Simulation summary

* N on Si's site near the interface of SiO2 on Si(001) (model 3), 0.8 Å deep in a-SiO2, measured from interface 1: r²SCAN (remark: one site in one model; includes a wider rearrangement of the stack; its rebonding leaves an atom further out short of a bond; the same calculation in HSE06 missed its lab check) (+1/0) charge transition level above the Si VBM 0.12 eV, (0/-1) charge transition level above the Si VBM 0.64 eV